{"formula": "fluorinated wurtzite ZnO (10-10) surface with an F coverage of 11.9 nm⁻²", "case": "reaction Zn(PEt3)2* + 2 F* → Zn vacancy + ZnF2(PEt3)2(g) at a top Zn atom (originally bonded to 4 F and 1 O), 1.34 nm² supercell", "xc": "rev-vdW-DF2//r²SCAN+rVV10", "remark": "not checked against measurements; a state may be metastable; crowded by its periodic images; the surface is metastable, as it has a lower form", "energy to desorb the etch product [eV]": 3.04}
{"formula": "amorphous ternary oxide containing gallium and zinc in a mole ratio of 2 to 1", "case": "O atom (bonded to 2 Ga and 2 Zn; 3.81 Å from the defect) at an O vacancy holding one H (charge -1; as H on metal; the missing O was bonded to 3 Ga; nearest metals Ga at 1.4 Å, Ga at 1.6 Å, Ga at 2.2 Å, Ga at 3.4 Å and Zn at 3.4 Å)", "xc": "LAK on r²SCAN geometries", "remark": "such values missed their lab check; a learned potential made the glass; metals trap two of the electrons, and in HSE06 such forms are almost never as stable as charge +1", "electric quadrupole coupling constant C_Q of the O-17 nucleus [MHz]": 3.46}
{"formula": "bare Cu(111)", "case": "F atom (in F3S, which has no bond to the surface; bonded to S; one of 3 alike) of reacted SF6 (split into F3S (with no bond to the surface) and 3 × F (on Cu)), coverage 1.14 per nm²", "xc": "r²SCAN on r²SCAN+rVV10 geometries", "remark": "other products may be lower; a charge-transfer final state, so the main line may lie higher", "Q_Bader of F (final state, incl. core-hole charge) [e]": 0.01, "screening electrons gained by the adsorbate with the core hole (Bader count, which overstates charge transfer)": 0.70}
{"formula": "wz-AlN with a cation-site Y concentration of 8.33%", "case": "(0001) layer biaxially strained by +3%, one Al44Y4N48 quasirandom cell, no configurational averaging", "xc": "LDA", "remark": "the same calculation in r2SCAN+rVV10 missed its lab check", "electromechanical coupling coefficient k_t² [%]": 20.9}